Simulation summary

Compound, Symmetry, Case, Functional, ΔH relative to P42/mnm [meV per atom]
CS2, #64, P = 1.5 GPa, rVV10, -23.18